DFT-r2SCAN predicts that HfIrMgPd (#216) has a states at the Fermi level per eV per atom of its element (Hf 5d) of 0.60, a states at the Fermi level per eV per atom of its element (Ir 5d) of 0.35 and a states at the Fermi level per eV per atom of its element (Pd 4d) of 0.25.
r2SCAN shifted to the HSE06 gap predicts that Mg3N2 (Ia-3) has an onset of direct absorption at 10 per μm of 3.65 eV, a direct absorption at 589 nm of 0.00 per μm and an efficiency of an ideal solar cell 0.5 μm thick by direct absorption of 7.6 %.
r2SCAN+rVV10 shifted to the HSE06 gap predicts that C2H12CuN8O8 (C2/c) has a refractive index at long wavelengths of 1.79, an electronic permittivity of 3.20, a refractive index at 589 nm of 1.86, a birefringence at long wavelengths of 0.148, a birefringence at 589 nm of 0.164 and a Abbe number of 13.
r2SCAN+rVV10 predicts that C₁₂H₃₀N₈O₆Pt (#2) has a volume of 8.2 Å³/atom.
DFT-r2SCAN predicts that CdSeF6 (R-3) has a hole mass (in the ab plane) of 2.2 m_e and a hole mass (along c) of 1.6 m_e.
DFT-r2SCAN gives AlCaIn₅ (#123) an interband ε2 (3 eV) of 12 and an interband ε2 (5 eV) of 2.8.
r2SCAN+rVV10 shifted to the HSE06 gap predicts that AgB₂Cl₈Rb (#148) has an onset of direct absorption at 1 per μm of 6.14 eV, a computed onset above band gap of 0.39 eV, an onset of direct absorption at 10 per μm of 6.98 eV, a direct absorption at 589 nm of 0.00 per μm and an efficiency of an ideal solar cell 0.5 μm thick by direct absorption of 0.0 %.
DFT-r2SCAN predicts that Pt2Au2Zn3 (C2/m) has a computed band gap of 0.00 eV.
DFT-HSE06 gives IrO₈RhSr₂ (#2) a computed least direct gap of 1.16 eV.
DFT-r2SCAN gives Yb(CH₃ON)₂(HCO₂)₃ (#5) a gap slope with pressure of 80.6 meV/GPa, a computed gap slope with log volume of -3.09 eV, a computed least direct gap slope with log volume of -3.02 eV and a hydrostatic bulk modulus of 38.3 GPa.
DFT-r2SCAN gives ErPtSn (#189) an elastic constant (C11) of 210 GPa, an elastic constant (C12) of 81.9 GPa, an elastic constant (C13) of 91.6 GPa, an elastic constant (C33) of 169 GPa and an elastic constant (C44) of 69.3 GPa.
DFT-r2SCAN predicts that As₄Ni₃RhSr₂ (#115) has a plasma frequency of 3.28 eV, a rms Fermi velocity of 3.60 ×10⁵ m/s, a resistivity times mean free path of 20.3 ×10⁻¹⁶ Ω m², a lowest plasma frequency of 2.27 eV, a highest plasma frequency of 3.68 eV and a resistivity times mean free path along best axis of 15.8 ×10⁻¹⁶ Ω m².
DFT-HSE06 gives GdLiRhSb (#216) a computed band gap of 1.03 eV.
DFT-r2SCAN gives Ir₂Nb₃Ti₃ (#155) a quadrupole coupling size (Nb) of 122 MHz and a highest NQR line (Nb) of 20.4 MHz.
DFT-r2SCAN predicts that Hf4MoIr3 (I4/mmm) has a unscreened plasma energy of free electrons of 4.48 eV, a least unscreened plasma energy over polarisations of 3.26 eV, a lowest plasmon of 15.81 eV, a sunlight absorbed by an opaque piece of 44 %, a daylight through a 10 nm film of 19 % and a width of hyperbolic range of 0.00 eV.
DFT-r2SCAN predicts that Au₂Si₄Y₃Zn₂ (#71) has a mean Bader charge (Y) of 1.69 e, a mean Bader charge (Au) of -0.91 e, a mean Bader charge (Zn) of -0.63 e and a mean Bader charge (Si) of -0.50 e.
DFT-r2SCAN predicts that CaCu₂La₂O₇ (#139) has a computed least direct gap of 0.80 eV.
DFT-r2SCAN gives Ga₃Hf₂Ni (#8) a mean Bader charge (Hf) of 1.44 e, a mean Bader charge (Ni) of -0.91 e and a mean Bader charge (Ga) of -0.66 e.
r2SCAN+rVV10 predicts that C₁₁H₁₂ClO₄P (#2) has a hole mass (at 12° from c) of 6.5 m_e and a hole mass (at 27° from [1−10]) of 14 m_e.
r2SCAN shifted to the HSE06 gap gives BaK₂O₇Pa₂ (#139) an onset of direct absorption at 1 per μm of 5.47 eV, a computed onset above band gap of 0.44 eV, an onset of direct absorption at 10 per μm of 6.03 eV, a direct absorption at 589 nm of 0.00 per μm and an efficiency of an ideal solar cell 0.5 μm thick by direct absorption of 0.0 %.
DFT-r2SCAN predicts that CoSi₂Tm (#63) has an electrons per atom (filled shells, Tm 5d) of 2.3, a band centre from the Fermi level (filled shells, Tm 5d) of -3.08 eV, an electrons per atom (filled shells, Co 3d) of 8.1, a band centre from the Fermi level (filled shells, Co 3d) of -1.82 eV, an electrons per atom (filled shells, Si 3p) of 2.9 and a band centre from the Fermi level (filled shells, Si 3p) of -3.79 eV.
As measured, BeO (P63mc) has a bulk modulus of 224.4 GPa (wurtzite, 298 K, adiabatic, Hill average from single-crystal constants, ultrasonic pulse). DFT-r2SCAN gives wurtzite BeO (P63mc) a bulk modulus of 225 GPa.
DFT-r2SCAN predicts that Cu₂Sc₅ (#15) has a field gradient Vzz (Cu) of -1.97 ×10²¹ V/m², a field gradient's asymmetry (Cu) of 0.33, a quadrupole coupling size (Cu) of 10.5 MHz and a highest NQR line (Cu) of 5.34 MHz.
r2SCAN+rVV10 gives Br₆CaK₂Pb (#14) a nearest neighbours (Ca–Br) of 2.87 Å, a nearest neighbours (Pb–Br) of 3.00 Å and a nearest neighbours (K–Br) of 3.24 Å.